Simulation summary

SnO [Fm-3m, cubic]
functional: vdW-DF-cx
total-energy difference E − E_Pmn21: 251.3 meV atom⁻¹